Task: estimate the optB88-vdW//rev-vdW-DF2 result for the reaction 2 Ni(iPr-dad)2(g) + 3 AlI3(g) → Ni2Al3(s) + 8 CH3CCH(g) + 8 HCN(g) + 15/2 H2(g) + 9 HI(g) (iPr-dad: 1,4-diisopropyl-1,4-diazabutadiene) (remark: this method missed its lab check, putting depositions too far uphill).
Answer: reaction energy (electronic) 37.74 eV, Gibbs reaction energy at 200 °C, all gases at 1 bar each 13.29 eV, Gibbs reaction energy at 300 °C, all gases at 1 bar each 9.07 eV and Gibbs reaction energy at 400 °C, all gases at 1 bar each 4.83 eV

Task: estimate the optB88-vdW//rev-vdW-DF2 result for the reaction Ti(N(CH3)2)4(g) + SiH3N(CH3)2(g) → TiSi(s) + HN(CH3)2(g) + 4 CH3NCH2(g) + 3 H2(g) (remark: this method missed its lab check, putting depositions too far uphill).
Answer: reaction energy (electronic) 5.45 eV, Gibbs reaction energy at 200 °C, all gases at 1 bar each 0.94 eV, Gibbs reaction energy at 300 °C, all gases at 1 bar each 0.14 eV and Gibbs reaction energy at 400 °C, all gases at 1 bar each -0.67 eV

Q: What does r2SCAN+rVV10//rev-vdW-DF2 give for the reaction Co(Me-amd)2(g) + 2 Al(CH3)3(g) → Co(s) + 2 Al(Me-amd)(CH3)2(g) + C2H6(g) (Me-amd: N,N'-dimethylacetamidinate) (remark: this method missed its lab check, putting depositions too far uphill)?
A: The reaction energy (electronic) is -4.88 eV, the Gibbs reaction energy at 200 °C, all gases at 1 bar each is -4.35 eV, the Gibbs reaction energy at 300 °C, all gases at 1 bar each is -4.26 eV and the Gibbs reaction energy at 400 °C, all gases at 1 bar each is -4.18 eV.

Q: What does optB88-vdW//rev-vdW-DF2 give for the reaction Mo(CH2CHCH2)Cp(CO)2(g) + 7 O2(g) → Mo(s) + 6 CO2(g) + 4 CO(g) + 5 H2(g) (remark: this method missed its lab check, putting depositions too far uphill)?
A: The reaction energy (electronic) is -23.85 eV, the Gibbs reaction energy at 200 °C, all gases at 1 bar each is -29.06 eV, the Gibbs reaction energy at 300 °C, all gases at 1 bar each is -29.96 eV and the Gibbs reaction energy at 400 °C, all gases at 1 bar each is -30.86 eV.

Q: What does r2SCAN+rVV10//rev-vdW-DF2 give for the deposition of HfSi2(s) from HfCl4(g) and 4 SiH2Cl2(g), releasing 2 SiCl2(g) and 8 HCl(g) (remark: this method missed its lab check, putting depositions too far uphill)?
A: The reaction energy (electronic) is 10.55 eV, the Gibbs reaction energy at 200 °C, all gases at 1 bar each is 7.26 eV, the Gibbs reaction energy at 300 °C, all gases at 1 bar each is 6.63 eV and the Gibbs reaction energy at 400 °C, all gases at 1 bar each is 5.99 eV.

Task: estimate the optB88-vdW//rev-vdW-DF2 result for the reaction Ti(N(CH3)2)2Cl2(g) + 2 SiH3N(CH3)2(g) → TiSi2(s) + 4 CH3NCH2(g) + 4 H2(g) + 2 HCl(g) (remark: this method missed its lab check, putting depositions too far uphill).
Answer: reaction energy (electronic) 7.61 eV, Gibbs reaction energy at 200 °C, all gases at 1 bar each 2.55 eV, Gibbs reaction energy at 300 °C, all gases at 1 bar each 1.67 eV and Gibbs reaction energy at 400 °C, all gases at 1 bar each 0.78 eV

Task: estimate the RPBE//rev-vdW-DF2 result for the reaction 2 AlH3(N(CH3)3)(g) + NiCp(NO)(g) → NiAl(s) + AlCp(g) + 2 N(CH3)3(g) + 1/2 H2(g) + NH3(g) + H2O(g) (remark: this method missed its lab check, putting depositions too far uphill).
Answer: reaction energy (electronic) -4.06 eV, Gibbs reaction energy at 200 °C, all gases at 1 bar each -5.36 eV, Gibbs reaction energy at 300 °C, all gases at 1 bar each -5.70 eV and Gibbs reaction energy at 400 °C, all gases at 1 bar each -6.03 eV

Q: What does optB88-vdW//rev-vdW-DF2 give for the reaction Ni(CH2CHCH2)Cp(g) + 8 NH3(g) → Ni(s) + 8 HCN(g) + 13 H2(g) (remark: this method missed its lab check, putting depositions too far uphill)?
A: The reaction energy (electronic) is 14.98 eV, the Gibbs reaction energy at 200 °C, all gases at 1 bar each is 4.46 eV, the Gibbs reaction energy at 300 °C, all gases at 1 bar each is 2.88 eV and the Gibbs reaction energy at 400 °C, all gases at 1 bar each is 1.27 eV.